Simulation summary

gaseous AlBr3(C2H4)⁺, doublet, cation of: tribromo(ethylene)aluminium / ωB97X-D3(BJ) / smallest Br-Al-C2H4 angle 107 degrees / largest Br-Al-C2H4 angle 109 degrees